PBE0-D3(BJ)//ωB97X-D3(BJ) run on the gas-phase dissociative electron attachment e⁻ + MoH2Cl3 → MoHCl3 + H⁻ (remark: not checked against measurements) finished: 0 K thermochemical limit for the reaction = 1.24 eV
r2SCAN-D4//ωB97X-D3(BJ) run on gas-phase ion-pair formation e⁻ + SnMe(NMe2)2 → SnMe(NMe2)⁺ + NMe2⁻ + e⁻ (remark: not checked against measurements) finished: 0 K thermochemical limit for the reaction = 7.95 eV